Computed values

With r2SCAN+rVV10, we obtain for Pmmn RuB2(001) on R3c LiNbO3(11-20) a shortest distance across of 1.99 Å.
With r2SCAN+rVV10, we obtain for TlInSe$_{2}$ (100) (I4/mcm) deposited on GaAs (111)A (F-43m), lattice match 2 a shortest distance across of 2.48 Å and an interface dipole of 0.159 eV.
Calculations on LaSe (100) (Fm-3m) deposited on GeS (100) (Pnma) with r2SCAN+rVV10 yield a shortest distance across of 2.88 Å and an interface dipole of -1.40 eV.
Calculations on NbAs$_{2}$ (001) (C2/m) deposited on Si$_{3}$N$_{4}$ (10-10) (P31c) with r2SCAN+rVV10 yield a shortest distance across of 2.03 Å and an interface dipole of -0.200 eV.
Calculations on Nb$_{5}$B$_{6}$ (010) (Cmmm) deposited on La$_{2}$O$_{3}$ (0001) (P-3m1) with r2SCAN+rVV10 yield a shortest distance across of 2.10 Å and an interface dipole of 1.35 eV.
With r2SCAN+rVV10, we obtain for Ag (111) (Fm-3m) deposited on Sc$_{2}$O$_{2}$S (0001) (P6$_{3}$/mmc) a shortest distance across of 2.47 Å and an interface dipole of 0.718 eV.
Calculations on Ca (100) (Fm-3m) deposited on PtP$_{2}$ (100) (Pa-3) with r2SCAN+rVV10 yield a shortest distance across of 2.69 Å and an interface dipole of -2.70 eV.
With r2SCAN+rVV10, we obtain for Im-3m Mo(110) on Fd-3m Si(110) a shortest distance across of 2.42 Å and an interface dipole of -0.147 eV.